Within HSE06+D3, ordered GaTe₀.₅Se₀.₅ (space group R3m) is found to have a formation energy of -0.5 eV per atom.
Within r2SCAN+rVV10, Cs₄Te₅Zn (space group C2/c) is found to have a formation energy of -1.0 eV per atom.
Hf6N7 (space group P-3m1) was studied in r²SCAN, where its formation energy equals -1.7 eV per atom.
Co12Zn3GaN3 (space group R-3m) was studied in r²SCAN, where its formation energy equals 0.0 eV per atom.
N-wollastonite (NO₂SiY) (space group C2/c) was studied in r²SCAN, where its formation energy equals -2.9 eV per atom.
Au₂CsGa₄Pt (space group P4/mmm) was studied in r2SCAN+rVV10, where its formation energy equals -0.3 eV per atom.
Within r²SCAN, Ag₂Al₅Zr (space group P4mm) is found to have a formation energy of -0.2 eV per atom.
Within r2SCAN+rVV10, CsNiGe2Te6 (space group P312) is found to have a formation energy of -0.2 eV per atom.
In₁₆PbS₁₆Se₇ (space group P1) was studied in HSEsol, where its formation energy equals -0.6 eV per atom.
LaAc2GaN3 (space group P21) was studied in GGA-PBEsol, where its formation energy equals -1.1 eV per atom.
Within r2SCAN+U, MoSiO5 (space group P4/n) is found to have a formation energy of -2.4 eV per atom.
Within HSE, ZrSn2O6 (space group Cmmm) is found to have a formation energy of -2.3 eV per atom.